Compound & Case & Theory & Remark & Initial-state ΔBE(Zn 1s) vs. the Zn mean in the defect-free film [eV] & Change in the atom's initial-state Zn 1s binding energy on introducing the defect [eV] \\
\hline
InGaZnO$_4$ (amorphous, quench rate = 3 K/ps) & Zn atom (bonded to 4 O; 3.58 Å from the defect) at interstitial H (charge -1; as H on metal; nearest metals Zn at 1.8 Å, In at 2.0 Å, Zn at 2.1 Å, Ga at 3.1 Å and Ga at 3.4 Å) & DFT (r2SCAN) & not checked against measurements; a learned potential made the glass; usually not the lowest form at this charge; includes a lasting rearrangement of the glass; without the cell's charged background, about 0.2 eV higher per unit of positive charge; with the core hole its sign may differ & 0.09 & 0.01 \\